DFT results

Calculations on a surface Ga atom (bonded to 3 O, and to Cl of the adsorbate; 0.3 Å below the adsorbate-free surface's top heavy atom; one of 5 alike) beside reacted TaCl5 (split into Cl4Ta (on Ga and O) and Cl (on Ga)) on bare (010) β-Ga₂O₃ (adsorbed at a surface density of 0.73 × 10¹⁴ per cm²) with PBEsol ΔSCF on r2SCAN+rVV10 geometries (remark: its lab check passed, but had no case like this; the surface is metastable, as it has a lower form; its calibration, in a metal, may not carry over; other products may be lower) yield a BE(Ga 2p3/2) relative to E_vac of the surface prior to adsorption (single-line experimental calibration) of 1123.14 eV.